{"compound": "KC4N3", "space_group": "R-3c", "method": "r2SCAN meta-GGA", "energy of formation [eV/atom]": 0.09}
{"compound": "ordered Hf0.5Zr0.5Cl", "space_group": "R3m", "method": "r²SCAN+rVV10", "density [g/cm³]": 6.40, "energy above competing phases [meV/atom]": -2, "cohesive energy [eV/atom]": 5.38, "states at Fermi level [per eV per atom]": 0.20}
{"compound": "Be3Li4Na3Cl13", "space_group": "P63", "method": "GGA-PBEsol", "density [g/cm³]": 1.96}
{"compound": "Ni2Ca", "space_group": "P6/mmm", "method": "r2SCAN meta-GGA", "volume [Å³/atom]": 17.7}
{"compound": "Zn2AgPd", "space_group": "Fm-3m", "method": "r2SCAN meta-GGA", "width of the hyperbolic range of photon energy [eV]": 0.00, "chroma C*": 40, "lightness L*": 95, "redness a*": -8, "yellowness b*": 39, "least plasma energy over polarisations [eV]": 9.03}
{"compound": "SnCdRb2Te4", "space_group": "I-42m", "method": "r²SCAN+rVV10", "volume [Å³/atom]": 35.9}
{"compound": "Ge2SbTe2I3", "space_group": "R3m", "method": "the Wannier-Mott model (on r²SCAN's masses and permittivity)", "radius of the exciton by the Wannier-Mott model [Å]": 24.1, "binding energy of the exciton by the Wannier-Mott model [eV]": 0.023}
{"compound": "AuKBr2", "space_group": "I4/mcm", "method": "r²SCAN+rVV10 with independent particles and HSE06's gap", "electronic permittivity by independent particles": 3.95, "Abbe number": 17.1, "spread of the onset of absorption between polarisations [eV]": 0.00, "absorption coefficient at 589 nm [per μm]": 0.00}
{"compound": "LiRaI3", "space_group": "Cmcm", "method": "r²SCAN+rVV10", "volume [Å³/atom]": 37.4}
{"compound": "Ga11InB4O24", "space_group": "Pm", "method": "r2SCAN meta-GGA", "holes' distance to the next band at their edge [eV]": 0.00, "electrons' least distance to the next band, among the states near their edge [eV]": 1.95, "holes' least distance to the next band, among the states near their edge [eV]": 0.00, "distance from the electrons' edge to the other spin's [eV]": 0.00, "distance from the holes' edge to the other spin's [eV]": 0.00}
{"compound": "VNa3O4", "space_group": "P-421c", "method": "a learned potential, harmonic, on a structure that the potential relaxed and DFT didn't", "lowest optical phonon at Γ (negative if imaginary) by a learned potential [cm⁻¹]": -70, "highest phonon at Γ without the LO shift by a learned potential [cm⁻¹]": 857, "lowest phonon among the waves that double the cell (negative if imaginary) by a learned potential [cm⁻¹]": -48, "most imaginary phonon (negative, or 0 if there is none) by a learned potential [cm⁻¹]": -70, "top of the phonon spectrum by a learned potential [cm⁻¹]": 913}
{"compound": "Na2InRhF8", "space_group": "P-1", "method": "HSE06 hybrid DFT", "computed band gap [eV]": 3.89}
{"compound": "Sr2CaICl5", "space_group": "Pca21", "method": "r2SCAN meta-GGA", "electronic permittivity": 3.06}
{"compound": "SnPb2BrF5", "space_group": "Cm", "method": "r²SCAN+rVV10", "energy of formation [eV/atom]": -2.32}
{"compound": "Li2PbO3", "space_group": "C2/m", "method": "r2SCAN meta-GGA", "static permittivity": 38.8}
{"compound": "AuCaSi", "space_group": "P63/mmc", "method": "r²SCAN+rVV10", "largest atomic moment [μB]": 0.09, "magnetisation [T]": 0.06, "size of the spin polarisation at Fermi level [%]": 14, "lead of parallel spins over the best other order [meV per magnetic atom]": 7}
{"compound": "Y2CaC6", "space_group": "I4/mmm", "system": "wavelength: 532, thickness: 10", "method": "GGA-PBEsol", "yellowness b*": 79, "chroma C*": 79, "share of sunlight that a flat surface absorbs [%]": 31, "transmittance of daylight through a film 10 nm thick [%]": 87, "width of the hyperbolic range of photon energy [eV]": 0.08, "contrast of the reflectance between polarisations at 532 nm [points]": 19}
{"compound": "CaMgCd", "space_group": "Pnma", "method": "r²SCAN, from the optical spectrum", "plasma energy of the free electrons [eV]": 4.43}
{"compound": "AgYSrS3", "space_group": "C2/m", "method": "HSE06 hybrid DFT", "computed band gap [eV]": 1.79}
{"compound": "BeMgSi", "space_group": "P4/nmm", "method": "r2SCAN meta-GGA", "phonon-limited resistivity at 300 K along the best direction in r2SCAN [μΩ cm]": 32.46, "ratio of the highest to the lowest resistivity by direction in r2SCAN": 1.61, "phonon-limited resistivity at 77 K by Ziman's formula in r2SCAN [μΩ cm]": 4.14, "rise of the phonon-limited resistivity with temperature at 300 K [% per K]": 0.40, "Drude lifetime of the electrons at 300 K in r2SCAN [fs]": 10.2, "plasma energy in r2SCAN [eV]": 3.59}
{"compound": "ZnYAsO", "space_group": "R-3m", "method": "r2SCAN meta-GGA", "volume [Å³/atom]": 17.4}
{"compound": "Nb2NClF6", "space_group": "Pma2", "method": "the Bethe-Salpeter equation (on r²SCAN's bands)", "binding energy of the lowest singlet exciton by the Bethe-Salpeter equation [eV]": 1.103, "height of the first bright exciton above the lowest singlet [meV]": 107, "separation of the lowest singlet from the first that isn't dark [meV]": 107, "total oscillator strength of the first bright exciton [per nm³]": 1.32, "best-polarised oscillator strength of the first bright exciton [per nm³]": 4.0, "height of the lowest singlet exciton above the lowest triplet [meV]": 60.7}
{"compound": "GaTl2LiF6", "space_group": "Fm-3m", "method": "a fit to the RPA's screening (on r²SCAN's bands)", "inverse range of the screening [Å⁻¹]": 1.35}
{"compound": "HfKF5", "space_group": "P-1", "method": "r2SCAN meta-GGA", "net moment [μB/atom]": 0.00}